Simulation summary

cubic InAg2Hf [Fm-3m]
functional: r²SCAN
volume per atom: 19.0 A^3/atom

orthorhombic PtNb [Pmma]
functional: PBEsol
ρ(300 K): 14.9 micro-ohm cm

orthorhombic Co3Ta [Pmmn]
functional: PBEsol
magnetic moment: 0.39 μB/atom

rhombohedral TaTiC [R3m]
functional: LDA
calculated band-gap energy: 0.00 eV